{"formula": "amorphous mixed oxide of indium, gallium and zinc in the atomic proportions 1:1:2", "case": "O atom (bonded to 2 In and 2 Zn; 2.58 Å from the defect) at an O vacancy with one H 4.8 Å away (charge -1; as H on metal; the missing O was bonded to 1 In and 2 Zn; the metals nearest to the vacant site are In at 1.4 Å, Zn at 2.0 Å, Zn at 2.5 Å, Zn at 3.1 Å and Zn at 3.3 Å)", "xc": "r²SCAN", "remark": "such values missed their lab check; a learned potential made the glass; metals trap two of the electrons, and in HSE06 such forms are almost never as stable as charge +1", "C_Q (e²qQ/h) of ¹⁷O [MHz]": 2.00, "asymmetry ηQ of the quadrupole coupling tensor": 0.82}
{"formula": "N substituting for O near the a-Al2O3/a-InGaZn4O7 interface", "case": "0.3 Å into the amorphous Al2O3 from interface 1, at a site bonded to 1 Al + 1 Ga + 2 Zn, Fermi level at the VBM of amorphous InGaZn4O7, against N2 molecules and O2 molecules", "xc": "HSE", "remark": "one site in one model; includes a wider rearrangement of the stack; not checked against measurements", "E_f (q = 0) [eV]": 4.80}
{"formula": "Mg_6 supported on the 0.25 ML (2×2) phase of hcp-bound O on Ru(0001)", "case": "lowest-energy structure found, unreacted with the surface", "xc": "GGA-PBEsol", "remark": "the same calculation in r2SCAN+rVV10 missed its lab check; a larger cell may hold a lower, longer shape; rests on an intact structure that is metastable against reacting with the surface", "per-atom dissociation energy of the supported cluster into isolated adatoms [eV]": -0.05, "E_(N−1) + E1 − EN (adsorbed clusters and isolated adatom) [eV]": -0.02, "energy per atom relative to the bulk metal [eV]": -0.59, "mean adsorption energy per atom relative to free atoms (positive = exothermic) [eV]": 2.31, "reaction energy for dissociation into adsorbed fragments of 4 and 2 atoms [eV]": -0.15, "reaction energy for dissociation into adsorbed fragments of 3 and 3 atoms [eV]": -0.09}
{"formula": "amorphous mixed oxide of indium, gallium and zinc in the atomic proportions 2:1:2", "case": "O atom (neighbours Ga at 1.89 Å (which has 4 O), Zn at 1.97 Å (4 O), Zn at 2.01 Å (4 O), In at 2.25 Å (6 O); 3.89 Å from the defect) at an O vacancy (charge +2; the missing O was bonded to 1 In, 1 Ga and 1 Zn; nearest metals Zn at 2.7 Å, Zn at 2.7 Å, Ga at 2.8 Å, In at 3.1 Å and Ga at 3.6 Å)", "xc": "HSE06 ΔSCF on r2SCAN geometries", "remark": "not checked against measurements; a learned potential made the glass; includes a lasting rearrangement of the glass; without the cell's charged background, about 0.2 eV higher per unit of positive charge", "O 1s core-level shift (CLS) from the mean O binding energy in the pristine film [eV]": 0.71}
{"formula": "reaction Hf(CH3O)(MeCp)2(CH3)(g) + SiCl4(g) → HfSi(s) + 2 cyclo[C(CH2)CHCHCHCH](g) + CO(g) + CH4(g) + 4 HCl(g)", "xc": "rev-vdW-DF2", "remark": "this method missed its lab check, putting depositions too far uphill", "ΔEel for the reaction [eV]": 8.48, "free energy change of the reaction at 200 °C, 1 bar of each gas [eV]": 3.74, "free energy change of the reaction at 300 °C, 1 bar of each gas [eV]": 2.89, "free energy change of the reaction at 400 °C, 1 bar of each gas [eV]": 2.03}
{"formula": "the reaction Rh(MeCp)(chd)* → Rh(cyclo[C(CH2)CHCHCHCH])(chd)* + H* on Rh(111) precovered with 5.7 NH per nm²", "case": "1.57 nm² cell, chd: 1,3-cyclohexadiene", "xc": "harmonic transition-state theory on optB88-vdW//rev-vdW-DF2", "remark": "the same calculation in rev-vdW-DF2 missed its lab check on clean surfaces' barriers; the barrier may be far too high, as the path may not begin at the reactant's lowest pose; any barrier to entering the layer is left out; may be too fast, as any rise to the separated fragments isn't counted", "log10 of the reactive uptake coefficient at 300 °C, excluding site blocking by the layer": -6.0}
{"formula": "monoclinic HfO2", "sg": "P21/c, monoclinic", "case": "complex formed by a Zr-for-Hf substitution and a C-for-O substitution (Zr_Hf–C_O), charge -1, spin 1/2, on the O site with 4 Hf at a mean 2.20 Å, about C1 symmetry, nucleus: Zr with 6 O at 2.06 to 2.30 Å and 1 C at 2.18 Å, part of the defect, 2.18 Å from the atom with the most spin", "xc": "PBEsol on HSE06 geometries", "remark": "this charge is never the stable one", "⁹¹Zr quadrupole coupling constant CQ [MHz]": -24.5, "net unpaired spin inside the atomic Voronoi polyhedron [electrons]": 0.028}
{"formula": "monoclinic Ga2O3", "case": "complex formed by a Ga monovacancy and a Zr-for-Ga substitution (V_Ga–Zr_Ga), Ga sites: CN = 4 to O, d_avg = 1.84 Å, and CN = 4 to O, d_avg = 1.84 Å, M = 2 μB (q = +2), 1 μB (q = +1)", "xc": "DD-r2SCAN", "remark": "the same atoms are lower as another defect; one charge is never the lowest (negative U); the pair isn't bound at some charges; the carrier changes its orbital on the way; one vibration describes it poorly; the host also self-traps holes; such barriers missed their lab check, and real ones can be far lower", "Marcus barrier for hole capture in charge state +1 [eV]": 0.00}
{"formula": "reaction Ni(acac)2(g) + SiH4(g) → NiSi(s) + 2 Hacac(g) + H2(g)", "case": "Hacac: acetylacetone (enol), acac: acetylacetonate", "xc": "ωB97M-V with measured sublimation enthalpies and rev-vdW-DF2's formation energy of the solid", "remark": "this method missed its lab check", "ΔH_298K for the reaction [eV]": -1.80}
{"formula": "GaAs(110), outermost Ga atoms each bonded to one OH, outermost As atoms each bonded to one H", "case": "reaction O-H* + SiH3(NiPr2) → O-SiH3* + HNiPr2 (first ligand exchange), 1.35 nm² surface cell", "xc": "RPBE//r2SCAN+rVV10", "remark": "r2SCAN+rVV10 missed its lab check on barriers", "activation energy from the adsorbed state [eV]": 0.87, "TS energy vs. separated reactants [eV]": 1.17, "Eb,rev referenced to the adsorbed products [eV]": 1.25, "ΔE‡_overall, largest rise from any state to a subsequent one, desorption step included [eV]": 1.17}
{"formula": "a-In-Zn-O (cation ratio In:Zn = 1:1)", "case": "O atom (neighbours Zn at 1.99 Å (which has 4 O), Zn at 1.99 Å (4 O), In at 2.16 Å (5 O), In at 2.17 Å (6 O)), sample 6, generated by quenching, no defect introduced, smeared by 1 eV, energy axis anchored to the peak position measured for ZnO", "xc": "r2SCAN with a full core hole", "remark": "not checked against measurements; a learned potential made the glass", "cross section at the 1st of 2 maxima in the O K-edge NEXAFS spectrum [Mb]": 0.98, "peak absorption cross section at the oxygen K edge (2nd peak out of 2) [Mb]": 0.82}
{"formula": "Ir(MeCp)(cod) adsorbed on Ir(111) precovered with 5.0 O per nm²", "case": "1.61 nm² cell, cod: 1,5-cyclooctadiene", "xc": "r2SCAN+rVV10//rev-vdW-DF2", "remark": "the same calculation in rev-vdW-DF2 missed its lab check on clean surfaces", "adsorption energy E_ads (negative = bound) [eV]": -1.85, "ΔΔE_ads vs. clean surface (positive = weaker binding) [eV]": -0.20}
{"formula": "*Mo(NH2)(PF3)3 → *Mo(NH2)(PF3)2 + *PF3 on β-Mo2N(001) (Mo/N-terminated)", "xc": "RPBE//rev-vdW-DF2", "remark": "this method puts whole depositions too far uphill", "ΔE_rxn (species adsorbed separately) [eV]": 0.57}
{"formula": "wurtzite AlN", "sg": "P63mc", "case": "B on Al's site next to Sc on Al's site, charge 0, C1 symmetry, local vibrational mode: the 2nd highest of 2, mostly of atoms other than the defect's B, in a phonon gap", "xc": "HSE06 at r2SCAN's lattice", "remark": "its lab check passed, but had no case like this", "harmonic wavenumber ν̃ [cm-1]": 598}
{"formula": "the reaction Si2H6* + Br* → SiH3SiH2* + HBr* on Si-terminated TaSi2(10-12) precovered with 7.9 Br per nm²", "case": "1.53 nm² cell", "xc": "optB88-vdW//rev-vdW-DF2", "remark": "the same calculation in rev-vdW-DF2 missed its lab check on clean surfaces' barriers; the surface itself rearranges; it may split as it lands; the layer rearranges into a higher form than its reference, and a lower one may exist; an adsorbed state may be short-lived; the layer has a lower arrangement that the search missed; the barrier may be too high, as the path starts above the reactants' lowest state; may include a further rebuilding of the surface", "activation energy Ea (reference: reactants adsorbed separately) [eV]": 1.82}
{"formula": "C", "sg": "Fd-3m", "case": "Zn on C's site, charge -1, spin 1/2, about C3v symmetry, nucleus: C with 4 C at 1.49 to 1.56 Å, 1.49 Å from the atom with the most spin, mean of 3 alike", "xc": "HSE", "principal ¹³C hyperfine coupling constant of smallest magnitude [MHz]": -13.3, "middle principal component of the carbon-13 HFC tensor (ordered by magnitude) [MHz]": -17.0, "largest-magnitude principal component of the carbon-13 HFC tensor [MHz]": -18.5, "core spin-polarisation contribution to the ¹³C Fermi contact term [MHz]": 0.99}
{"formula": "amorphous mixed oxide of indium, gallium and zinc in the atomic proportions 5:1:6", "case": "Zn atom (neighbours O at 1.84, 1.88 and 1.89 Å; nearest metal Zn at 2.94 Å; 2.34 Å from the defect) at an O vacancy (charge +2; the missing O was bonded to 1 In and 3 Zn; nearest metals Zn at 2.2 Å, In at 2.3 Å, Zn at 2.3 Å, Zn at 2.9 Å and Zn at 3.7 Å)", "xc": "LAK ΔSCF on r2SCAN geometries", "remark": "not checked against measurements; a learned potential made the glass; includes a lasting rearrangement of the glass; without the cell's charged background, about 0.2 eV higher per unit of positive charge", "Zn 2p core-level shift (CLS) from the mean Zn binding energy in the pristine film [eV]": 0.94}
{"formula": "clean (100) surface of ZrN", "case": "0.84 nm² surface cell", "xc": "rev-vdW-DF2//r2SCAN+rVV10", "work function [eV]": 2.72}
{"formula": "layered hexagonal (held flat) ZnO with Na on 8.33% of the cation sites and Sc on 8.33% of the cation sites", "case": "stress-free, one quasi-random Zn40Na4Sc4O48 cell", "xc": "GGA-PBEsol", "remark": "not checked against measurements", "energy relative to the wurtzite phase [meV per formula unit]": 64.0}
{"formula": "Nb-doped MgZnO2 (Pmc2₁) with 3.12% of the Mg sites replaced by Nb (6.6×10²⁰ cm⁻³)", "case": "ordered alloy, periodic dopants in charge state q = 0, undoped lattice parameters from r2SCAN, w/o SOC", "xc": "TASK on r2SCAN geometries", "remark": "not checked against measurements", "electron Fermi energy (EF − Ec) with the donors replaced by host atoms and their electrons compensated by jellium [eV]": 0.691}
{"formula": "clean wz-ZnO(10-10) surface", "case": "ordered monolayer of the phosphonic acid C11H26NO3P (R-PO(OH)2 → RPO3H* + H*, R = 11-aminoundecyl, H* on a surface anion), 3.98 × 10¹⁴ molecules/cm², 2 per cell", "xc": "optB88-vdW on rev-vdW-DF2 geometries", "remark": "not checked against measurements; a proton has passed between the heads, so the equation gives their average form", "grafting energy per molecule from the vapour onto the ungrafted surface (favourable when negative) [eV]": -4.35}
{"formula": "clean Al(100) surface after uptake of 6.3 I atoms/nm²", "case": "1.27 nm² surface cell", "xc": "r2SCAN+rVV10", "remark": "a rebuilt layer, which a real surface needn't reach", "average Bader charge before modification on lifted surface Al bonded to 1 added I [e]": 0.00, "avg. d(Al–Al) of intact backbonds before modification (lifted surface Al bound to 1 added I) [Å]": 2.820, "mean interatomic distance r(Al–Al) in the intact back bonds once the surface is modified, for a lifted surface Al with 1 added I attached [Å]": 2.708}
{"formula": "cyclo[C(CHCH2)CCCHCH]* → cyclo[C(CHCH)CCCHCH]* + H* on the Al-terminated (100) surface of NiAl", "xc": "harmonic transition-state theory on optB88-vdW//rev-vdW-DF2", "remark": "the same calculation in rev-vdW-DF2 missed its lab check on barriers", "log10(kf/s⁻¹) at 200 °C": 7.7, "log10(kf/s⁻¹) at 300 °C": 8.7, "log10(kf/s⁻¹) at 400 °C": 9.4, "log10(k_rev/s⁻¹) at 300 °C, per site at unit coverages": 4.5}
{"formula": "single Ir adatom on monolayer MoS2 under 1.5% of biaxial tension", "xc": "transition-state theory on HSE06//r2SCAN+rVV10 with r2SCAN+rVV10's prefactor", "remark": "the same calculation in r2SCAN+rVV10 missed its lab check on barriers", "surface-diffusion hop rate per path, lowest-barrier direction, 25 °C [s⁻¹]": 7.6e-05, "surface-diffusion hop rate per path, lowest-barrier direction, 100 °C [s⁻¹]": 0.17, "surface-diffusion hop rate per path, lowest-barrier direction, 250 °C [s⁻¹]": 1100, "surface-diffusion hop rate per path, lowest-barrier direction, 400 °C [s⁻¹]": 150000}